Computed values

Formula, Space group, Method, Calculated SOC-corrected minimum direct gap [eV]
PbH₄S₃O₁₂, P1̄, r2SCAN+rVV10, 5.11
Rb₄SiTe₄, P4₂/nmc, r2SCAN+rVV10, 1.90
In₂Ba₅Sb₆, Pbam, r2SCAN+rVV10, 0.14
TaI₄, C2/m, r2SCAN+rVV10, 0.49